Calculated properties

Crystal; Functional; Remark; Through-plane migration barrier across the sheet from the deepest site [eV]
one Ga atom on a free-standing octahedral (1T) HfS2 monolayer missing one S atom from the upper face and a nearest S atom from the lower face; rev-vdW-DF2 on r2SCAN+rVV10 geometries; "not checked against measurements; may not be converged; assumes that the spin changes freely"; 0.61